amorphous InGaZnO4, Zn atom (neighbours O at 1.87, 1.99 and 2.07 Å; H at 1.72 Å; nearest metal Ga at 2.95 Å; 1.72 Å from the defect) at an O vacancy holding one H (charge 0; as H on metal; the missing O was bonded to 1 Ga and 2 Zn; nearest metals Ga at 1.7 Å, Zn at 2.1 Å, In at 2.6 Å, Zn at 3.0 Å and Zn at 3.4 Å) by LAK on r2SCAN geometries (remark: not checked against measurements; a learned potential made the glass; the isotropic part lacks core polarization; this form is never the stable one in HSE06) => contact hyperfine coupling to the Zn-67 nucleus 16.9 MHz, principal ⁶⁷Zn hyperfine coupling constant of smallest magnitude 15.7 MHz, principal ⁶⁷Zn hyperfine coupling constant of intermediate magnitude 15.8 MHz, ⁶⁷Zn hyperfine tensor eigenvalue of greatest magnitude 19.3 MHz
amorphous gallium zinc oxide with an atomic Ga:Zn ratio of 1:5, Zn atom (neighbours O at 1.96, 1.97, 1.99 and 2.07 Å; H at 1.73 Å; nearest metal Zn at 2.93 Å; 1.73 Å from the defect) at interstitial H (charge 0; as H on metal; nearest metals Zn at 1.7 Å, Zn at 1.8 Å, Zn at 2.4 Å, Zn at 2.7 Å and Zn at 3.4 Å) by HSE06 on r2SCAN geometries (remark: a learned potential made the glass; the structure isn't a minimum in HSE06; the isotropic part lacks core polarization; this form is never the stable one in HSE06) => contact hyperfine coupling to the Zn-67 nucleus -68.2 MHz, principal ⁶⁷Zn hyperfine coupling constant of smallest magnitude -55.1 MHz, principal ⁶⁷Zn hyperfine coupling constant of intermediate magnitude -62.0 MHz, ⁶⁷Zn hyperfine tensor eigenvalue of greatest magnitude -87.6 MHz
amorphous gallium zinc oxide with an atomic Ga:Zn ratio of 1:1, Zn atom (neighbours O at 1.93, 2.10 and 2.11 Å; H at 1.58 Å; nearest metal Ga at 2.84 Å; 1.58 Å from the defect) at an O vacancy holding one H (charge 0; as H on metal; the missing O was bonded to 1 Ga and 2 Zn; nearest metals Zn at 1.5 Å, Zn at 2.1 Å, Ga at 2.7 Å, Ga at 3.0 Å and Ga at 3.4 Å) by r2SCAN (remark: not checked against measurements; a learned potential made the glass; the isotropic part lacks core polarization; this form is never the stable one in HSE06) => contact hyperfine coupling to the Zn-67 nucleus 7.7 MHz, principal ⁶⁷Zn hyperfine coupling constant of smallest magnitude 7.4 MHz, principal ⁶⁷Zn hyperfine coupling constant of intermediate magnitude 7.4 MHz, ⁶⁷Zn hyperfine tensor eigenvalue of greatest magnitude 8.3 MHz
amorphous Ga-Zn oxide (Ga:Zn = 1:2), Zn atom (neighbours O at 1.89, 2.01, 2.07 and 2.14 Å; nearest metal Zn at 2.79 Å; 2.21 Å from the defect) at an O vacancy (charge +1; the missing O was bonded to 2 Ga and 1 Zn; nearest metals Ga at 1.7 Å, Ga at 1.7 Å, Zn at 2.2 Å, Zn at 2.7 Å and Zn at 3.6 Å) by HSE06 on r2SCAN geometries (remark: not checked against measurements; a learned potential made the glass; the isotropic part lacks core polarization; this form is never the stable one in HSE06) => contact hyperfine coupling to the Zn-67 nucleus -4.1 MHz, principal ⁶⁷Zn hyperfine coupling constant of smallest magnitude -1.6 MHz, principal ⁶⁷Zn hyperfine coupling constant of intermediate magnitude -4.7 MHz, ⁶⁷Zn hyperfine tensor eigenvalue of greatest magnitude -6.1 MHz
amorphous In-Ga-Zn-O (In:Ga:Zn = 1:3:6), Zn atom (neighbours O at 1.95, 2.00, 2.02 and 2.10 Å; nearest metal Ga at 2.61 Å; 1.98 Å from the defect) at an O vacancy (charge +1; the missing O was bonded to 1 Ga and 3 Zn; nearest metals Ga at 1.6 Å, Zn at 2.0 Å, Zn at 2.0 Å, Zn at 2.6 Å and Zn at 3.5 Å) by HSE06 on r2SCAN geometries (remark: not checked against measurements; a learned potential made the glass; the isotropic part lacks core polarization; this form is never the stable one in HSE06) => contact hyperfine coupling to the Zn-67 nucleus -7.5 MHz, principal ⁶⁷Zn hyperfine coupling constant of smallest magnitude -6.1 MHz, principal ⁶⁷Zn hyperfine coupling constant of intermediate magnitude -7.9 MHz, ⁶⁷Zn hyperfine tensor eigenvalue of greatest magnitude -8.6 MHz